When O substituting for N in Hf3AlN (space group Cmcm) (1 in 6) is calculated with GGA-PBEsol, the substitutional energy is -1.25 eV.

We ran DFT-LDA on Al4B4N4AsP3 (space group P-6m2) (remark: doubtful: the gap is so narrow that the bands may be crossed or inverted) and found that its computed VBM–CBM gap is 0.06 eV.

When Sb4Se3Te3 (space group C2/m) is calculated with rev-vdW-DF2, the mean atomic volume is 29.9 Å³ per atom.

We ran GGA-PBE on a neutral lead interstitial in tetragonal PbTiO₃ (30-atom simulation cell) and found that its displacement d_max of the most displaced host atom is 1.199 angstrom.

When a freestanding sheet of WMoTe₂Se₂ is calculated with GGA-PBEsol, the computed VBM–CBM gap is 1.33 eV.

When MnCdV₂O₇ (space group C2, No. 5) is calculated with PET-OMat-S (machine-learned potential), the bulk modulus B0 is 83 GPa.

As measured, MgO (Fm-3m) has an ionisation energy of 9.1 eV (UPS). We ran PBE+D4 on the (001) surface of MgO (space group Fm-3m) (4.3 Å film) and found that its valence band maximum below the vacuum level is 5.23 eV.

We ran GGA-PBEsol on W₂MoN₃ (space group P6̄m2, No. 187) (with +2% equibiaxial strain applied parallel to (0001)) and found that its DOS within ~0.4 eV of EF is 0.541 states/eV per atom.

When WTa (space group Cmmm, No. 65) is calculated with GGA-PBE (remark: doubtful: it includes the strain energy of another functional's geometry), the E_f is -0.04 eV atom⁻¹.

We ran PBE+D3 on Ag₃CuI₄ (space group P4̄3m, No. 215) and found that its maximum zone-centre phonon frequency ω_max of the modelled cell is 140.9 1/cm.

We ran revPBE+D3 on BiSb3Se3Te3 (space group Cm) and found that its computed energy of the lowest unoccupied state relative to the highest occupied state is 0.021 eV.

We ran GGA-PBE on CdZn₄S₅ (space group I4̄m2, No. 119) and found that its bulk modulus B0 is 66 GPa.